DFT results

1. silicon (100)-(2×1) surface whose dimers each carry one NH2 and one H, with NH2 always on the same side of the row, etch step (*Si)2(*SiH)Si(NH2) + HF(g) → (*Si)2(*SiH)SiF + NH3(g) (HF replacing NH2), 1.18 nm² cell: transition-state theory on rev-vdW-DF2//r2SCAN+rVV10 (remark: r2SCAN+rVV10 missed its lab check on barriers) log10 of the reaction rate per free site in s⁻¹ from the gas phase at 1 Torr and 600 °C 4.1, log₁₀ of the surface reaction rate constant k (s⁻¹) from the adsorbed state at 25 °C 6.1, log₁₀ of the surface reaction rate constant k (s⁻¹) from the adsorbed state at 250 °C 8.8, log₁₀ of the surface reaction rate constant k (s⁻¹) from the adsorbed state at 600 °C 10.3